First-principles data

| compound | symmetry | functional | result |
|---|---|---|---|
| tetragonal Sn2InMg | P4/mmm | DFT-r2SCAN | ε″ (interband, 0.5 eV) 95; ε″ (interband, 0.75 eV) 55; ε″ (interband, 1 eV) 72; ε″ (interband, 1.25 eV) 42; ε″ (interband, 1.5 eV) 26; ε″ (interband, 2 eV) 20 |
| tetragonal Pt3RuTh2Si4 | P-4m2 | DFT-r2SCAN | ε″ (interband, 3 eV) 16; ε″ (interband, 5 eV) 11 |
| monoclinic Al7Ga3 | C2/m | DFT-r2SCAN | ε″ (interband, 3 eV) 5.8; ε″ (interband, 5 eV) 1.1 |
| tetragonal MoV2Ge | P4_2/mmc | DFT-r2SCAN | ε″ (interband, 0.5 eV) 93; ε″ (interband, 0.75 eV) 62; ε″ (interband, 1 eV) 50; ε″ (interband, 1.25 eV) 47; ε″ (interband, 1.5 eV) 40; ε″ (interband, 2 eV) 35 |
| rhombohedral Pt2AsTe | R3m | r2SCAN+rVV10 | ε″ (interband, 0.5 eV) 36; ε″ (interband, 0.75 eV) 41; ε″ (interband, 1 eV) 43; ε″ (interband, 1.25 eV) 44; ε″ (interband, 1.5 eV) 35; ε″ (interband, 2 eV) 19 |
| hexagonal ZnMgSc | P6_3/mmc | DFT-r2SCAN | ε″ (interband, 3 eV) 9.9; ε″ (interband, 5 eV) 8.5 |
| SnTeSe4 | P2/m | r2SCAN+rVV10 | ε″ (interband, 3 eV) 21; ε″ (interband, 5 eV) 6.8 |
| hexagonal ZnBa2Ge3 | P6_3/mmc | DFT-r2SCAN | ε″ (interband, 0.5 eV) 13; ε″ (interband, 0.75 eV) 9.6; ε″ (interband, 1 eV) 7.8; ε″ (interband, 1.25 eV) 17; ε″ (interband, 1.5 eV) 20; ε″ (interband, 2 eV) 17 |
| hexagonal Zn3Pt2Mg | P6/mmm | DFT-r2SCAN | ε″ (interband, 0.5 eV) 69; ε″ (interband, 0.75 eV) 29; ε″ (interband, 1 eV) 26; ε″ (interband, 1.25 eV) 20; ε″ (interband, 1.5 eV) 18; ε″ (interband, 2 eV) 13 |
| orthorhombic Y5AsS4 | Immm | DFT-r2SCAN | ε″ (interband, 0.5 eV) 21; ε″ (interband, 0.75 eV) 5.7; ε″ (interband, 1 eV) 2.6; ε″ (interband, 1.25 eV) 1.6; ε″ (interband, 1.5 eV) 1.2; ε″ (interband, 2 eV) 0.99 |
| rhombohedral Y8P3Te3Se | R-3m | r2SCAN+rVV10 | ε″ (interband, 0.5 eV) 59; ε″ (interband, 0.75 eV) 19; ε″ (interband, 1 eV) 13; ε″ (interband, 1.25 eV) 8.4; ε″ (interband, 1.5 eV) 7.2; ε″ (interband, 2 eV) 6.3 |
| Hf3Fe2In | P4/mmm | DFT-r2SCAN | ε″ (interband, 3 eV) 19; ε″ (interband, 5 eV) 11 |
| tetragonal GaV5Si2 | I4/mcm | DFT-r2SCAN | ε″ (interband, 3 eV) 17; ε″ (interband, 5 eV) 7.1 |
| hexagonal Sn3La | P6_3/mmc | DFT-r2SCAN | ε″ (interband, 0.5 eV) 77; ε″ (interband, 0.75 eV) 51; ε″ (interband, 1 eV) 48; ε″ (interband, 1.25 eV) 39; ε″ (interband, 1.5 eV) 35; ε″ (interband, 2 eV) 23 |
| orthorhombic ZnCaGe | Pnma | DFT-r2SCAN | ε″ (interband, 0.5 eV) 7.9; ε″ (interband, 0.75 eV) 2.7; ε″ (interband, 1 eV) 4.3; ε″ (interband, 1.25 eV) 11; ε″ (interband, 1.5 eV) 21; ε″ (interband, 2 eV) 21 |
| tetragonal Ga3PtLa | I-4m2 | DFT-r2SCAN | ε″ (interband, 3 eV) 12; ε″ (interband, 5 eV) 8.8 |
| monoclinic PdNiLa3 | P2_1/m | DFT-r2SCAN | ε″ (interband, 0.5 eV) 92; ε″ (interband, 0.75 eV) 59; ε″ (interband, 1 eV) 44; ε″ (interband, 1.25 eV) 36; ε″ (interband, 1.5 eV) 28; ε″ (interband, 2 eV) 18 |
| cubic ZnPd2Hf | Fm-3m | DFT-r2SCAN | ε″ (interband, 0.5 eV) 67; ε″ (interband, 0.75 eV) 62; ε″ (interband, 1 eV) 37; ε″ (interband, 1.25 eV) 12; ε″ (interband, 1.5 eV) 6.3; ε″ (interband, 2 eV) 4.3 |
| orthorhombic PdHf3 | Cmcm | DFT-r2SCAN | ε″ (interband, 0.5 eV) 56; ε″ (interband, 0.75 eV) 54; ε″ (interband, 1 eV) 43; ε″ (interband, 1.25 eV) 33; ε″ (interband, 1.5 eV) 32; ε″ (interband, 2 eV) 25 |
| monoclinic IrRuNi2 | Cm | DFT-r2SCAN | ε″ (interband, 3 eV) 19; ε″ (interband, 5 eV) 5.8 |
| orthorhombic AlSc2B2 | Cmmm | DFT-r2SCAN | ε″ (interband, 0.5 eV) 26; ε″ (interband, 0.75 eV) 28; ε″ (interband, 1 eV) 22; ε″ (interband, 1.25 eV) 16; ε″ (interband, 1.5 eV) 15; ε″ (interband, 2 eV) 15 |
| orthorhombic IrCo2Zr6 | Immm | DFT-r2SCAN | ε″ (interband, 3 eV) 17; ε″ (interband, 5 eV) 11 |
| tetragonal AgCuYSi2 | I-4m2 | DFT-r2SCAN | ε″ (interband, 3 eV) 14; ε″ (interband, 5 eV) 9.9 |
| monoclinic AlZn3Sr2 | Cm | DFT-r2SCAN | ε″ (interband, 3 eV) 9.3; ε″ (interband, 5 eV) 3.8 |
| NiPd2Sn4 | R-3m | DFT-r2SCAN | ε″ (interband, 3 eV) 13; ε″ (interband, 5 eV) 7.8 |
| trigonal In2Zn2SrBa | P-3m1 | DFT-r2SCAN | ε″ (interband, 0.5 eV) 19; ε″ (interband, 0.75 eV) 31; ε″ (interband, 1 eV) 37; ε″ (interband, 1.25 eV) 28; ε″ (interband, 1.5 eV) 25; ε″ (interband, 2 eV) 14 |
| La6Zn5Si | Cmmm | DFT-r2SCAN | ε″ (interband, 0.5 eV) 67; ε″ (interband, 0.75 eV) 35; ε″ (interband, 1 eV) 39; ε″ (interband, 1.25 eV) 38; ε″ (interband, 1.5 eV) 30; ε″ (interband, 2 eV) 21 |
| hexagonal Zr5Si3B | P6_3/mcm | DFT-r2SCAN | ε″ (interband, 0.5 eV) 46; ε″ (interband, 0.75 eV) 25; ε″ (interband, 1 eV) 23; ε″ (interband, 1.25 eV) 19; ε″ (interband, 1.5 eV) 14; ε″ (interband, 2 eV) 19 |
| tetragonal CuRh5Mg2Si2 | P4/mbm | DFT-r2SCAN | ε″ (interband, 0.5 eV) 83; ε″ (interband, 0.75 eV) 51; ε″ (interband, 1 eV) 26; ε″ (interband, 1.25 eV) 23; ε″ (interband, 1.5 eV) 22; ε″ (interband, 2 eV) 15 |
| trigonal La2CaN | P-3m1 | r2SCAN+rVV10 | ε″ (interband, 3 eV) 2.8; ε″ (interband, 5 eV) 4.8 |
| hexagonal Al3Ni2Y | P6/mmm | DFT-r2SCAN | ε″ (interband, 3 eV) 16; ε″ (interband, 5 eV) 9.8 |
| tetragonal Zn2AgCa5 | I4/mcm | DFT-r2SCAN | ε″ (interband, 3 eV) 1.6; ε″ (interband, 5 eV) 3.4 |